Calculated properties

[PET-OMat-S (machine-learned potential)] gold [Im-3m, cubic], (111) surface, 3.7 Å film: surface energy = 0.98 J m-2; vs experiment: Au (Fm-3m): mean surface energy = 1.37 J/m²
[GGA-PBEsol] NbWMoSi6 [Fmm2, orthorhombic]: frequency of the lowest Γ-point optical mode (negative values denote imaginary frequencies) = 144.0 cm^-1
[LDA] In2AsP [P3m1], (11-20) surface, 8.4 Å film: ionization potential (IP) = 5.36 eV
[LDA] 2H-germanium, neutral lattice vacancy (VGe), 48-atom cell, from the pure elements (remark: doubtful: it includes the strain energy of another functional's geometry): formation energy = 2.83 eV; vs experiment: Ge (Fd-3m): vacancy formation energy = 192.9 kJ/mol, or 1.999 eV
[SevenNet-0 (machine-learned potential)] Ti2Mo2CN [Imm2, orthorhombic], (100) surface, 6.3 Å film: surface energy = 1.89 J m-2
[GGA-PBEsol] Co3Al4 [Cm, monoclinic], (010) surface, 5.4 Å film: mean distance to the closest neighbouring atom = 2.334 Å, extent of the slab's atomic coordinates along the surface normal = 4.257 Å, shortest nearest-neighbor distance = 2.266 Å
[MACE-MPA-0+D3(BJ) (machine-learned potential)] ordered W0.75Mo0.25S2 [P-6m2, hexagonal], P-on-S substitution (PS) (site 2 of 4), 1 in 24: substitution energy E_sub = 1.56 eV
[GGA-PBEsol] AgAl3 [C2/m], (001) surface, 14.4 Å film: surface energy = 1.05 J m-2